At the DFT (r2SCAN) level, B-doped Σ3 (112)[1-10] symmetric tilt grain boundary of fcc Rh (site of lowest segregation energy, one solute atom per 0.71 nm²) shows a shortest B-Rh distance from the solute of 2.07 Å, a Bader charge of the B solute of 0.20 e and a Voronoi volume of the B solute of 9.4 Å³. At the DFT (r2SCAN) level, B at the coincidence interface of Rh(111) with Si-terminated 3C-SiC(111) (most stable site, one solute atom per 0.75 nm², matched at 4:3 surface cells, rotated by 30°, SiC strained by 0.7% and 0.7%) (remark: an idealized interface, with no sites tried inside the SiC) shows a shortest B-Rh distance from the solute of 2.01 Å, a Bader charge of the B solute of 0.28 e and a Voronoi volume of the B solute of 8.6 Å³.